DFT results

[optB86b-vdW] stack of 6 MoS₂ monolayers in AbA BcB CaC BcB CaC AbA order, sites lettered from the bottom, anions in capitals (remark: not checked against measurements): interlayer gap d between layers 1 and 2 from the bottom, measured between facing atomic planes = 3.037 Å, interlayer gap d between layers 2 and 3 from the bottom, measured between facing atomic planes = 3.035 Å, interlayer gap d between layers 3 and 4 from the bottom, measured between facing atomic planes = 3.036 Å, interlayer gap d between layers 4 and 5 from the bottom, measured between facing atomic planes = 3.036 Å, interlayer gap d between layers 5 and 6 from the bottom, measured between facing atomic planes = 3.037 Å